Simulation summary

MoUC2 [#62], (001) surface, 11.0 Å film by DFT (PBEsol) -> work function 4.80 eV
YZr2Ga [Cmcm], (110) surface, 8.3 Å film by DFT (r2SCAN) -> work function 3.15 eV
BiPd4Pt [#12], (010) surface, 8.5 Å film by r²SCAN+SOC -> work function 4.70 eV
InCu2Ba [#194], (10-10) surface, 3.9 Å film by DFT-LDA -> work function 3.61 eV
MgSc2N [P63/mmc], (10-10) surface, 5.5 Å film by DFT (r2SCAN) -> work function 3.18 eV
MnMg13 [#12], (100) surface, 12.3 Å film by DFT (r2SCAN) (remark: not the ground state) -> work function 3.76 eV
NiPS [#14], (001) surface, 10.9 Å film by DFT (r2SCAN) -> work function 5.16 eV
CaMgPd, (100) film, about 14 Å thick, with Sn for the outermost Mg by DFT (r2SCAN) -> work function 3.99 eV
CoIr2Ge4, slab model of the (110) surface, about 10 Å thick (on the ordered crystal's own axes), with Si for the outermost Ge by optB88-vdW -> work function 5.02 eV
GaNi2La [#166], (11-20) surface, 12.4 Å film by DFT (PBEsol) -> work function 3.68 eV
Sc4Co2Cu [R-3m], (0001) surface, 21.1 Å film by hybrid DFT (HSE06) -> work function 2.85 eV
ZrTi6Sb6 [P6/mmm], (10-11) surface, 8.6 Å film by vdW-DF2 -> work function 4.39 eV
Au2In [Cmc21], (100) surface, 8.8 Å film by DFT (r2SCAN) (remark: doubtful: the cells may differ in a second way, such as a distortion that only some of them made, so their differences needn't come from the stated change) -> work function 4.40 eV
ZnAg2CaF8 [#12], (010) surface, 10.3 Å film by r²SCAN+SOC -> work function 7.31 eV
PdNi2Ge2 [Pm], (010) surface, 12.9 Å film by vdW-DF3-opt2 -> work function 4.93 eV
Al2ZnPtCa [#107], (100) surface, 10.3 Å film by hybrid DFT (HSE06) -> work function 3.98 eV
Zn3Ca2Sr [#123], (110) surface, 7.8 Å film by DFT (PBEsol) -> work function 3.04 eV
PtPd2Ge2 [#36], (100) surface, 5.7 Å film by DFT (r2SCAN) -> work function 4.80 eV
Al2Ag3Au3 [#189], (10-10) surface, 6.3 Å film by DFT (PBEsol) (remark: doubtful) -> work function 4.66 eV
AsP, substitutional germanium on the arsenic site (Ge_{As}) in a sheet, 25% Ge by hybrid DFT (HSE06) (remark: doubtful) -> work function 5.28 eV
Rh2CaGeP [#107], (100) surface, 6.0 Å film by DFT (PBEsol) -> work function 4.03 eV
YAgAl [P-62m], (10-10) surface, 6.2 Å film by DFT (r2SCAN) -> work function 3.01 eV
TiRh2, (010) film, about 8 Å thick by DFT (PBEsol) -> work function 4.55 eV
GaPtTi [#194], (11-20) surface, 4.4 Å film by DFT (PBEsol) -> work function 4.78 eV
Pd2Te3 [#166], (10-11) surface, 14.3 Å film by DFT (PBEsol) -> work function 4.83 eV
AlZr2Si2, slab model of the (100) surface, about 8 Å thick (on the ordered crystal's own axes), with In for the outermost Al by PBEsol+D3(BJ)-ATM -> work function 4.26 eV
ScCaSe2 [#166], (11-20) surface, 7.9 Å film by DFT (r2SCAN) -> work function 2.66 eV
MnGe2 [I4/mcm], (100) surface, 11.7 Å film by DFT-LDA -> work function 4.77 eV
PtMg2SrGe [#107], (100) surface, 8.8 Å film by DFT (PBEsol) -> work function 3.51 eV
W3V3N4 [#99], (110) surface, 4.1 Å film by DFT (r2SCAN) -> work function 3.59 eV
Ca3Mg4Sc [P4/mmm], (110) surface, 10.7 Å film by hybrid DFT (HSE06) -> work function 3.25 eV
TcRb2Cl2I4 [#12], (110) surface, 12.2 Å film by DFT (r2SCAN) -> work function 5.45 eV